DFT results

Calculations on a Zn atom (neighbours O at 1.90, 1.93, 2.06 and 2.33 Å; H at 1.99 Å; nearest metal Zn at 2.89 Å; 1.99 Å from the defect) at interstitial H (charge 0; as H on metal; nearest metals Zn at 1.7 Å, Zn at 2.0 Å, Zn at 2.5 Å, In at 2.6 Å and Zn at 3.0 Å) in amorphous phase of In-Ga-Zn-O with 5:1:6 cation stoichiometry with r²SCAN (remark: a learned potential made the glass; the structure isn't a minimum in HSE06; this form is never the stable one in HSE06) yield a spin-up minus spin-down s-electron count in the atomic PAW sphere of -0.005 electrons, a p-orbital spin population in the atom's PAW sphere of 0.003 electrons and a d-orbital spin population in the atom's PAW sphere of 0.026 electrons.
Calculations on the second activated complex formed as HF breaks the Si–N bond of SiF₃–NHSi(OH)₃ (a cluster mimicking silicon nitride) in aqueous medium (3 further explicit waters, etchant at 1 mol/L, associative path; at this point: H transfer) with ωB97M-V/SMD//B3LYP-D4 yield a Wiberg index of the scissile Si–N bond to the leaving group of 0.62, an intrinsic atomic orbital partial charge on the central silicon atom of 2.04 e and an IAO charge on the leaving N of -1.11 e.